Computed values

r2SCAN, Reuss's bound at 300 K predicts that B20 OsSi has a bulk modulus in the Reuss approximation at T = 300 K from the r2SCAN meta-GGA of 219.2 GPa.

DFT-r2SCAN gives Gd3AlO in #221 a calculated electronic band gap of 0.00 eV.

DFT-r2SCAN gives Ba5LaO6 in #12 a ρ_ph(300 K) along the best-conducting direction (r2SCAN, SOC-corrected where applicable) of 37.85 μΩ·cm.

DFT-r2SCAN predicts that Sm3Ga2Sn3 in #63 has a V/N of 25.0 Å³/atom.